Simulation summary

Within r2SCAN meta-GGA, BaGe₂Pd₂ (space group Cmcm) is found to have a ρ × λ (worst axis) of 32.2 ×10⁻¹⁶ Ω m².

Ag₃Ni₃O₈Te (space group C2/m) was studied in r2SCAN+U, where its density of states at the Fermi level equals 0.22 per eV per atom.

Within HSE06 hybrid DFT, H₁₀Pu₄Th (space group I4/mmm) is found to have a calculated VBM–CBM gap of 0.00 eV.

Am₄O₁₄TiZr₃ (space group R-3m) was studied in r2SCAN meta-GGA, where its effective mass of conduction electrons within the a–b plane equals 11 m₀ and its electron mass parallel to the c-axis equals 8.9 m₀.

SiSn₂Sr₆ (space group P-62m) was studied in r2SCAN meta-GGA, where its C_abs/V of a small sphere in water (400–700 nm) equals 19 μm²/μm³ and its C_abs/V of a small sphere in water (700–1350 nm) equals 2.2 μm²/μm³.

Ba₂InN (space group Cmcm) was studied in r2SCAN+rVV10, where its d_NN(Ba–N) equals 2.65 Å and its first-neighbor distance r(In–In) equals 3.23 Å.

Co₂CuNb (space group P4/mmm) was studied in r2SCAN meta-GGA, where its largest magnetic moment from the spin density integrated over an atomic sphere equals 0.84 μ_B.

Within r2SCAN+rVV10, Fr4RhO4 (space group C2/m) is found to have an antiferromagnetic ordering temperature of 22 K, a mean-field estimate of the ordering temperature of 33 K, a Curie–Weiss temperature of -32 K, a magnon bandwidth of 6.6 meV, a maximum spin wave speed c_max of 4.3 km/s and a minimum magnon velocity v_min of 2.3 km/s.

Within r2SCAN+rVV10, C₁₂H₈Cl₂CuN₄ (space group P2₁/c) is found to have a Cl NQCC (absolute value) of 22.5 MHz and a highest-frequency Cl NQR line of 11.6 MHz.

Within r2SCAN meta-GGA, GaPtSr (space group P6₃/mmc) is found to have an interband contribution to ε_2 at 0.5 eV of 58, an interband contribution to ε_2 at 0.75 eV of 17, an interband contribution to ε_2 at 1 eV of 7.2, an interband contribution to ε_2 at 1.25 eV of 4.6, an interband contribution to ε_2 at 1.5 eV of 8.4 and an interband contribution to ε_2 at 2 eV of 11.

Within HSE06 hybrid DFT, Bi₂FeGaO₆ (space group Cm) is found to have a calculated VBM–CBM gap of 3.13 eV.

Within r2SCAN meta-GGA, TaW₂ (space group Fmmm) is found to have an orbital-resolved DOS at E_F for Ta 5d (eV⁻¹ per Ta atom) of 0.38 and an orbital-resolved DOS at E_F for W 5d (eV⁻¹ per W atom) of 0.29.